## Au1 Pd1 Sn1 (R3m)
r²SCAN results
density of states within about 0.2 eV of the Fermi level: 0.394 states/eV per atom
mean Fermi velocity: 9.259 10⁵ m/s

## Fe3 Ga2 Mn3 (Pmmm)
r²SCAN results
remark: doubtful: the average over energy may be far from the value at the Fermi level itself, and can even change the other way
density of states within about 0.2 eV of the Fermi level: 0.654 states/eV per atom